When GeSe [R-3m, No. 166] is calculated with rVV10, the calculated band gap Eg is 0.00 eV. When GeSe (orthorhombic, Pnma) is measured, the band gap is 1.16 eV.